Computed values

ordered Hg<sub>0.25</sub>Zn<sub>0.75</sub>Te (I-42m, #121) by r²SCAN => E<sub>form</sub> -0.5 eV/atom
Ag1 Ga1 Mg1 Te3 (C222<sub>1</sub>, #20) by r²SCAN => shear modulus 16 GPa, tensile modulus 42 GPa
spinel Co<sub>3</sub>S<sub>4</sub> by HSE => calculated direct gap E<sub>g</sub>^dir 2.09 eV
Gd1 K1 Na1 O5 Ta1 (101) (P4/nmm, #129), slab: large by learned potential, on a structure that it relaxed and DFT didn't => OH adsorption energy E<sub>ads</sub> by machine-learned force field (MLFF-optimised geometry, not re-optimised with DFT) 2.28 eV
Ni8 O16 Sn1 Zn7 (R-3m, #166) by HSE => net magnetization 0.0 μB per atom
Te2O5 (P21), (101) surface by r2SCAN+rVV10 => surface energy 0.8 J/m2
Sc3MgAl (Cmcm) by r²SCAN => atomic volume 22 Å³ per atom
Be1 Br24 Cl12 Cs12 Pb11 (P1, #1) by r²SCAN => atomic volume 38 Å³ per atom
Au5 Sr7 (C2/m, #12) by r²SCAN (remark: with spin-orbit coupling) => energy relative to the most stable decomposition products 45 meV/atom
Al2 Mg1 Zr1 (P4/mmm, #123) by r²SCAN => E<sub>form</sub> -0.4 eV/atom
Ca3 Ge4 Pd4 (Immm, #71) by GGA-PBEsol => B<sub>0</sub> 99 GPa
Mn5 Si1 Zn2 (I4/mmm, #139) by r²SCAN => E<sub>form</sub> -0.1 eV/atom
Ba4 O6 Zr1 (R-3c, #167) by DD-r2SCANH with spin-orbit coupling => bandgap difference (lowest direct − fundamental, DD-r2SCANH) 0.00 eV
CuPt-ordered Ga<sub>0.5</sub>Al<sub>0.5</sub>As by r²SCAN => hydrogenic donor ionization energy E<sub>D</sub> 9.2 meV, a<sub>B</sub>* of a hydrogen-like donor 66.5 angstrom, static permittivity ε<sub>s</sub> in the screened Coulomb potential of a point charge 11.8
Cd1 Cl3 H1 (P2<sub>1</sub>/m, #11) by r2SCAN+rVV10 => calculated density 3.34 g cm⁻³, energy relative to the most stable decomposition products 15 meV/atom, cohesive energy 2.62 eV/atom
Hf3 Zn11 (010) (Immm, #71), slab: large by r²SCAN => energy of hydrogen adsorption with the regularized-restored SCAN (r²SCAN) functional -0.84 eV, energy of nitrogen adsorption with the regularized-restored SCAN (r²SCAN) functional -2.12 eV, r²SCAN adsorption energy difference ΔE_H* − ΔE_N* 1.28 eV